Calculated properties

monoclinic Bi$_{2}$Sb$_{2}$Se$_{3}$STe$_{2}$ [Cm] was studied in LDA (VWN) (remark: doubtful: it includes the strain energy of another functional's geometry), where its ΔE relative to the Pm configuration equals -1.364 meV/atom. PtPdGeSi [Cc] was studied in PBE (remark: doubtful: it includes the strain energy of another functional's geometry), where its ΔE relative to the Pm configuration equals -9.552 meV/atom. Within PBEsol, triclinic Al$_{2}$InScN$_{4}$ [P1] (ordered P1 structure with 56% unlike-atom pairs) (remark: doubtful: it includes the strain energy of another functional's geometry) is found to have a ΔE relative to the Pm configuration of -9.088 meV/atom. monoclinic Mg$_{4}$SSe$_{3}$ [Cc] was studied in r²SCAN (remark: doubtful: it includes the strain energy of another functional's geometry), where its ΔE relative to the Pm configuration equals 0.351 meV/atom.